Calculated properties

| crystal | space group | functional | net spin moment [μB/atom] |
|---|---|---|---|
| Ti3Al2O | P4132 | r2SCAN | 0.0 |